Calculated properties

niobium arsenide [I41md, #109], freestanding 0.68 nm thick membrane with (112) surface orientation, made, thickness: 6 atomic layers, non-equivalent faces, top termination: Nb, top-side adsorbate: N (ordered, 3.2 atoms/nm²), T = 300 K, J ∥ [1-10] by DFT (r2SCAN) (remark: not checked against measurements; magnetic here, unlike the bulk, perhaps spuriously; functionals differ widely on its moments; very sensitive to the Fermi level; for the clean film: gapped, so only thermal carriers conduct and the value is very unsure) → ballistic conductance relative to the clean film along the same crystal direction 2.36